First-principles data

| Formula | Symmetry | System | Functional | Remark | HSE06 migration barrier of interstitial Cu along the lowest-energy path [eV] |
|---|---|---|---|---|---|
| monazite-type lanthanum vanadate | - | - | HSE06 (on a learned potential's structures, which DFT didn't relax again where its forces were small, with any size correction from that potential's own relaxations, and in HSE06's lattice) | here with no correction for the supercell's size | 1.30 |
| orthorhombic Rb<sub>2</sub>TiO<sub>3</sub> (rubidium metatitanate) | Cmcm | ion: Cu, by: interstitial, directions: 1 | a search for hops corrected in HSE06 (with a learned potential, which alone relaxed some or all structures) | here with no correction for the supercell's size | 0.6 |
| monoclinic double perovskite La<sub>2</sub>MgHfO<sub>6</sub> | - | ion: Cu, by: interstitial, directions: 1 | HSE06 (on a learned potential's structures, which DFT didn't relax again where its forces were small, with any size correction from that potential's own relaxations, and in HSE06's lattice) | - | 0.58 |
| hexagonal SiC (silicon carbide) | P-6m2 | ion: Cu, by: interstitial, directions: 1 | HSE06 (on a learned potential's structures, which DFT didn't relax again where its forces were small, with any size correction from that potential's own relaxations, and in HSE06's lattice) | - | 0.99 |
| Ca3La2Si4B4O20 | P-1 | ion: Cu, by: interstitial, directions: 1 | HSE06 (on a learned potential's structures, which DFT didn't relax again where its forces were small, with any size correction from that potential's own relaxations, and in HSE06's lattice) | - | 2.18 |
| ilmenite-type manganese metagermanate | - | ion: Cu, by: interstitial, directions: 1 | a search for hops corrected in HSE06 (with a learned potential, which alone relaxed some or all structures) | - | 0.88 |
| cubic Ni<sub>3</sub>V<sub>2</sub>O<sub>8</sub> (nickel orthovanadate) | P4<sub>3</sub>32 | ion: Cu, by: interstitial, directions: 1 | HSE06 (on a learned potential's structures, which DFT didn't relax again where its forces were small, with any size correction from that potential's own relaxations, and in HSE06's lattice) | - | 2.67 |
| pyrochlore manganese pyroantimonate | - | ion: Cu, by: interstitial, directions: 1 | a search for hops corrected in HSE06 (with a learned potential, which alone relaxed some or all structures) | - | 2.02 |